the gas-phase reaction TeH(NMe2) → Te + HNMe2 was studied in ωB97M-V//PBE0-D3(BJ) (remark: not checked against measurements; spin-orbit coupling is treated only roughly), where its ΔH_rxn at 298 K equals 47.9 kJ/mol, its reaction Gibbs energy, ΔrG, at T = 298 K and p = 1 bar equals 11 kJ/mol, its reaction Gibbs energy, ΔrG, at T = 500 K and p = 1 bar equals -14 kJ/mol and its reaction Gibbs energy, ΔrG, at T = 700 K and p = 1 bar equals -37 kJ/mol.
Within DD-r2SCAN, substitutional Sb complexed with N at an interstitial site (Sb_Si–N_i) in diamond cubic silicon (net spin 1 μB at charge +1 and 0 μB at charge 0) (remark: such values missed their lab check) is found to have a photon energy of vertical emission on electron capture at charge +1, if radiative of 0.28 eV, a vertical defect-to-conduction-band transition energy, initial charge 0 of 1.14 eV and a vertical photoionization energy for hole emission from charge state +1 of 0.87 eV.
aluminum- and vanadium-doped TiO2 anatase (1 Al and 1 V in place of titanium in 8 formula units) (lowest arrangement found, stress-free, space group P2, the ideal anatase cell's axes a ≤ b) was studied in DFT (PBEsol) (remark: the same calculation in r2SCAN+rVV10 missed its lab check; functionals disagree on whether it's polar; the cell is polar, so this may be a frozen ferroelectric's response), where its polar soft-mode frequency ωSM along a equals 39 1/cm, its polar soft-mode frequency ωSM along b equals 39 1/cm, its frequency of the soft mode polarized along c equals 217 1/cm, its soft-mode fraction of the ionic dielectric tensor component ε_ion,aa equals 0.39, its relative contribution of the soft mode to the lattice dielectric constant along b equals 0.39 and its ratio of the soft-mode dielectric strength to the ionic permittivity along c equals 0.14.
Within RPBE, a Ru interstitial (Ru_i) in Ru2Al3 (I4/mmm) (remark: not checked against measurements; uses lower magnetic states in which it wasn't relaxed) is found to have an effective defect formation energy in the stoichiometric compound at 300 °C of 5.72 eV.